| compound | space group | case | functional | remark | result | experimental value |
|---|---|---|---|---|---|---|
| Ti2CrTa3C6 | C2/m, No. 12 | neutral Ta vacancy (V_Ta) (site 1 of 2), vs. pure elements, 24 atoms/cell | optPBE-vdW | doubtful: it includes the strain energy of another functional's geometry | formation energy E_f 5.18 eV | - |
| Li2TeI6 | R-3, No. 148 | freestanding sheet, thickness 1 layer | r²SCAN+rVV10+SOC | - | E_vac − E_CBM 4.54 eV | - |
| CsCdBiBr6 | P312, No. 149 | (11-20) surface, 10.9 Å thick film | HSE06 | - | computed bandgap energy 4.03 eV | - |
| CuAlSe2 | P4_2/m, No. 84 | - | GW (G0W0 from PBEsol) | - | computed minimum vertical band gap 4.033 eV | CuAlSe2 (chalcopyrite, I-42d): band gap 2.65 eV (110 K) |
| MgNi2As | Cmcm | (010) surface, 4.8 Å film | PBEsol | - | mean density of states in a window of roughly ±0.2 eV centred on E_F 0.525 states/eV per atom | - |
| In5Sn2Bi5 | C2/m | Mg substituting for Bi (12-fold site), 1 in 15 | r2SCAN | doubtful: it includes the strain energy of another functional's geometry | ΔE_sub -0.18 eV | - |
| Ge3Si2C | I-4m2, No. 119 | (100) surface, H-terminated 7.4 Å slab | HSE06 | - | ionization potential (IP) 4.42 eV | - |
| ordered HfGa0.5Al1.5 | R-3m, No. 166 | - | r²SCAN+SOC | - | mean density of states in a window of roughly ±0.4 eV centred on E_F 0.311 states/eV per atom | - |
| Cd3ZnS3Se | Cm, No. 8 | - | HISS | - | computed minimum vertical band gap 2.393 eV; hole conductivity effective mass (directional harmonic mean) 0.467 m_0 | - |
| Pd2ZnIn | Fm-3m, No. 225 | (110) surface, 6.7 Å thick film | r²SCAN+D3(BJ) | - | electron work function 4.61 eV | - |
| LaPdAuSn2 | P-1, No. 2 | neutral antisite La on the Pd sublattice (La_Pd), vs. pure elements, 30 atoms/cell | MACE-MPA-0 (machine-learned potential) | doubtful | formation energy E_f 2.46 eV | - |
| SrNi2Ge2 | I4/mmm, No. 139 | (101) surface, 11.5 Å thick film | r2SCAN | - | electron work function 4.41 eV | - |
| NiAl2O4 | I4_1/amd, No. 141 | substitutional Ag impurity at the Ni site (Ag_Ni), 1 out of 4 | WC | - | mean density of states in a window of roughly ±0.4 eV centred on E_F 0.379 states/eV per atom; spin polarisation in the vicinity of the Fermi level -83.15 %; M_tot per cell 6.946 μ_B; largest local spin magnetic moment μ_spin 1.730 μ_B | - |
| TaPt8 | I4/mmm, No. 139 | (001) surface, 7.8 Å thick film | SG4 | - | electron work function 5.22 eV | - |
| tetragonal YNbO4 | I41/a | (101) surface, 4.7 Å film | vdW-DF2 | doubtful: it includes the strain energy of another functional's geometry | surface energy γ 1.10 J/m2 | - |
| Ti4RuNi3Si4 | Pm | Sb substituting for Si (site 4 of 4), 1 in 8 | SOGGA | doubtful: it includes the strain energy of another functional's geometry | ΔE_sub 1.26 eV | - |